trigonal ordered In₀.₅Ga₀.₅S₀.₂₅Se₀.₇₅ (P3m1, no. 156) by PBE+D3(BJ) => theoretical width of the largest electronic gap close to E_F 0.620 eV, theoretical highest occupied to lowest unoccupied eigenvalue gap 0.620 eV
rhombohedral silver tantalum oxide AgTaO₃ (R3̄c, no. 167) by PBEsol (remark: doubtful: it includes the strain energy of another functional's geometry) => ΔE_f -2.0 eV per atom
cubic Fe-Mn compound FeMn (Pm3̄m, no. 221), (110) surface plane, t_film = 5.9 Å by LDA => spin polarization near the Fermi level 31.37 %, maximum local spin moment 1.466 μ_B
HfWC (P3m1) by PBE => near-Fermi-level density of states (DOS, window half-width ≈ 0.2 eV) 0.357 states/eV per atom, Fermi-surface average of v_F 2.226 10⁵ m/s
rhombohedral Ru-Ir-Ni-Al compound RuIr₂NiAl₄ (R3̄m, no. 166) by LDA (remark: doubtful) => near-Fermi-level density of states (DOS, window half-width ≈ 0.4 eV) 0.372 states/eV per atom
trigonal W-Mo compound WMo₂ (P3̄m1, no. 164), (101̄0) surface plane, t_film = 15.4 Å by r2SCAN (remark: doubtful: it includes the strain energy of another functional's geometry) => surface energy γ 3.2 J m⁻²
aluminum arsenide AlAs by HSE06+D3(BJ) => theoretical electronic band gap 2.2 eV; vs experiment: band gap = 2.2 eV (0 K)
Hf2PS2Cl (Pm) by rev-vdW-DF2 (remark: doubtful: the gap is so narrow that the bands may be inverted) => electron effective mass m* 0.50 m_0
Sb2SSeTe (R3m), neutral S interstitial, 35-atom cell, from the pure elements by LAK (remark: doubtful: it includes the strain energy of another functional's geometry) => formation energy 1.9 eV
orthorhombic ordered Al₀.₅In₀.₅P₀.₂₅As₀.₅Sb₀.₂₅ (Pmm2, no. 25) by HSE03 => theoretical electronic band gap 1.0 eV
trigonal ordered In₀.₂₅Ga₀.₇₅Se₀.₂₅S₀.₇₅ (P3m1, no. 156), phosphorus-for-selenium substitution, 1 out of 4 by LDA (remark: doubtful) => net spin magnetic moment per cell 0.444 μ_B, maximum local spin moment 0.112 μ_B
rhombohedral Si₂CGe (R3m, no. 160), neutral germanium vacancy defect, 28-site supercell, all Δμ = 0 relative to the elemental phases by AM05 (remark: doubtful: it includes the strain energy of another functional's geometry) => formation energy -2.1 eV
monoclinic hafnium tin sulfide Hf₂SnS₆ (C2/m, no. 12) by r2SCAN+D3(BJ) => hole eff. mass (directional harmonic avg.) 0.933 m_0
hexagonal sodium thorium fluoride Na₂ThF₆ (P6̄2m, no. 189), (101̄0) surface plane, t_film = 10.4 Å by r2SCAN => surface energy γ 0.3 J m⁻²
orthorhombic silver lithium indium sulfide Ag₆LiInS₄ (I222, no. 23) by HSE06@PBE => theoretical electronic band gap 1.7 eV
hexagonal SiSbAsO₇ (P6₃, no. 173) by PBE+D2 (remark: doubtful: it includes the strain energy of another functional's geometry) => ΔE_f -1.5 eV per atom
trigonal lithium aluminum sulfide LiAlS₂ (P3m1, no. 156), (112̄0) surface plane, t_film = 5.6 Å by PBEsol+D3 (remark: doubtful: it includes the strain energy of another functional's geometry) => surface energy γ 0.6 J m⁻²
ZrTiSi2 (P21/m), (100) surface, 10.3 Å film by PBEsol => surface energy γ 2.0 J m⁻²
ZrTiTe4 (P2/m), sheet, 2 layers by PBE+D3(BJ) (remark: doubtful) => near-Fermi-level density of states (DOS, window half-width ≈ 0.2 eV) 0.343 states/eV per atom
tetragonal ThSiS (I4/mmm, no. 139), neutral thorium vacancy defect, 30-site supercell, all Δμ = 0 relative to the elemental phases by r2SCAN (remark: doubtful) => formation energy 5.4 eV
cubic ordered Na₀.₂₅Li₁.₇₅O (P4̄3m, no. 215), cadmium-for-sodium substitution, 1 out of 4 by PBE+D3 => net spin magnetic moment per cell 1 μ_B, maximum local spin moment 0.504 μ_B
Sn2Re2AsS7 (P3m1), close pair by PBE+D3(BJ) => unit cell dimension a 6.803 Å, lattice parameter c 11.71 Å, minimum As–As separation 3.162 Å
wurtzite GaSb (P6₃mc, no. 186), (112̄0) surface plane, t_film = 8.6 Å by PBE+D3(BJ) => ionization energy 4.6 eV; vs experiment: GaSb (F-43m): ionisation energy = 4.8 eV (photoemission threshold)
trigonal chromium iron nitride CrFeN₂ (P3m1, no. 156), sulfur-for-nitrogen substitution (next to 1 Cr and 3 Fe), 12.5% S substitution by PBE => near-Fermi-level density of states (DOS, window half-width ≈ 0.4 eV) 0.726 states/eV per atom, spin polarization near the Fermi level 12.53 %, net spin magnetic moment per cell 5.609 μ_B, maximum local spin moment 1.545 μ_B
tetragonal manganese aluminum telluride MnAl₂Te₄ (I4̄2m, no. 121), lead-for-aluminum substitution, 1 out of 8 by PBEsol (remark: doubtful) => net spin magnetic moment per cell 0.029 μ_B, maximum local spin moment 4.115 μ_B
AlInB2N4 (Cm) by PBEsol (remark: doubtful: the cell and its end members may not have kept one structure) => alloy formation enthalpy from the Cm parent compounds AlBN₂ and InBN₂ 27.71 meV atom⁻¹
monoclinic hafnium zirconium titanium nitride Hf₃Zr₂TiN₆ (C2/m, no. 12), (100) surface plane, t_film = 14.2 Å by r2SCAN (remark: doubtful: it includes the strain energy of another functional's geometry) => surface energy γ 2.9 J m⁻²
WMo2ReS8 (Pm) by PBE+D3(BJ) (remark: doubtful) => near-Fermi-level density of states (DOS, window half-width ≈ 0.4 eV) 0.323 states/eV per atom
trigonal ordered In₀.₇₅Ga₀.₂₅Te₀.₅Se₀.₅ (P3m1, no. 156), neutral tellurium vacancy defect (site 1 of 2), 32-atom simulation cell by PBEsol+D3(BJ) => theoretical highest occupied to lowest unoccupied eigenvalue gap 0.117 eV
tetragonal Th₄O₄Se₃S (I4mm, no. 107) by r2SCAN => mean atomic volume 19 Å^3/atom
MgZnO2 (R-3m), In substituting for Mg, 1 in 7 by PBEsol => unit cell dimension a 3.054 Å, lattice parameter c 14.82 Å, average distance from the impurity site to the 6 nearest atoms 2.216 Å, volume change per atom 4.607 %
orthorhombic ordered Ta₁.₅Nb₀.₅O₅ (Amm2, no. 38), neutral tantalum vacancy defect (site 1 of 3), 28-atom simulation cell by PBEsol => net spin magnetic moment per cell 5 μ_B